Simulation summary

Ge₂P₄Si (space group Pnnm)
functional: r2SCAN+rVV10
density: 3.20 g/cm^3
E_hull (compound itself excluded from the hull): 43 meV atom⁻¹
E_coh: 3.92 eV/atom

Br₁₆Cd₉ (space group R3̄)
functional: r2SCAN+rVV10
density: 5.50 g/cm^3
E_hull (compound itself excluded from the hull): 133 meV atom⁻¹
E_coh: 2.30 eV/atom

Cu₃O₃Sc (space group P1̄)
functional: r2SCAN+rVV10
density: 5.28 g/cm^3
E_hull (compound itself excluded from the hull): 84 meV atom⁻¹
E_coh: 5.25 eV/atom

Hf₂N₄Ti (space group Pnma)
functional: r²SCAN
density: 9.72 g/cm^3
E_hull (compound itself excluded from the hull): 68 meV atom⁻¹
E_coh: 6.97 eV/atom